Simulation summary

At the SCAN level, Ni2Ag3Cu2Ga in Pmmm (-3% biaxial strain in the (001) plane) (remark: doubtful: it includes the strain energy of another functional's geometry) shows an energy relative to the unstrained structure of 0.883 meV/atom.

According to MACE-MPA-0 (machine-learned potential), Co10NiCu in P3m1, No. 156 (biaxially strained by +1.6% in the (0001) plane) has an energy relative to the unstrained structure of 6.710 meV/atom and an average in-plane stress (tensile positive) of 5.844 GPa.

According to GFN1-xTB (tight binding), a two-dimensional crystal of Zr2SnPtSe8 (uniaxial ε = +0.8% along the shortest lattice translation) has an energy relative to the unstrained structure of 0.282 meV/atom and a 2D uniaxial stress σ (positive in tension) of 0.310 N/m.

At the DFT (PBEsol) level, zinc-blende CdTe (under uniaxial strain of +1% in the [111] direction) shows an energy relative to the unstrained structure of 0.499 meV/atom and an applied uniaxial stress (σ > 0 for tension) of 0.520 GPa.

At the PET-OMAD-S (machine-learned potential) level, Fe2Si3 in P-4c2, No. 116 (biaxially strained by +1.5% in the (001) plane) shows an energy relative to the unstrained structure of 6.467 meV/atom and an average in-plane stress (tensile positive) of 5.785 GPa.

According to DFT-LDA, C in R-3m, No. 166 (biaxially strained by +1% in the (0001) plane) has an energy relative to the unstrained structure of 6.708 meV/atom and an average in-plane stress (tensile positive) of 12.03 GPa.

According to SevenNet-l3i5+D3(BJ) (machine-learned potential), ordered Mg0.8Zn0.2O in R-3m, No. 166 (biaxially strained by -1.5% in the (10-10) plane) has an energy relative to the unstrained structure of 4.489 meV/atom and an average in-plane stress (tensile positive) of -5.239 GPa.

At the rVV10 level, TaWS2Se2 in P3m1, No. 156 (biaxially strained by -0.75% in the (0001) plane) shows an energy relative to the unstrained structure of 1.659 meV/atom and an average in-plane stress (tensile positive) of -1.711 GPa.

According to CHGNet 0.3.0 (machine-learned potential), Ca3Hf3Cd2C2 in P-4m2, No. 115 (+3% biaxial strain in (001), no Poisson relaxation) has an energy relative to the unstrained structure of 19.62 meV/atom and an average in-plane stress (tensile positive) of 4.706 GPa.

According to MS2, a two-dimensional crystal of MgI2 (uniaxial strain of +1.6% in the sheet plane, transverse to the shortest primitive vector) has an energy relative to the unstrained structure of 1.132 meV/atom and a 2D uniaxial stress σ (positive in tension) of 0.464 N/m.

According to SevenNet-0 (machine-learned potential), Pb2TiSnO6 in Pmm2, No. 25 (biaxially strained by -1% in the (001) plane) has an energy relative to the unstrained structure of 0.831 meV/atom and an average in-plane stress (tensile positive) of -0.280 GPa.

According to DFT (PBEsol), La2InAl2Sb in Imm2, No. 44 (-3% biaxial strain in (001), no Poisson relaxation) has an energy relative to the unstrained structure of 22.55 meV/atom and an average in-plane stress (tensile positive) of -4.857 GPa.

At the DFT (PBE) level, LaYTa2O8 in P2, No. 3 (+2.4% biaxial strain in (001), no Poisson relaxation) shows an energy relative to the unstrained structure of 11.36 meV/atom and an average in-plane stress (tensile positive) of 5.720 GPa.

According to DFT (PBEsol), SnSiO4 in Cmmm (-0.8% uniaxial strain along [100]) has an energy relative to the unstrained structure of 0.975 meV/atom and an applied uniaxial stress (σ > 0 for tension) of -3.322 GPa.

According to PET-OMat-S (machine-learned potential), ZrTa3Si4 in Pm, No. 6 (shear strain of +5.4% between the [001] and [010] directions) has an energy relative to the unstrained structure of 20.83 meV/atom and a shearing stress of 7.747 GPa.

According to PET-OMAD-S (machine-learned potential), BaPbZr2O6 in I4mm, No. 107 (biaxially strained by +1.6% in the (001) plane) has an energy relative to the unstrained structure of 6.129 meV/atom and an average in-plane stress (tensile positive) of 4.173 GPa.